We ran r2SCAN on interstitial Cl (Clᵢ) in Ti₂Ge₃Si [C222₁] (remark: with the framework broken) and found that its binding energy of an extra chlorine atom to the host lattice is -4.02 eV.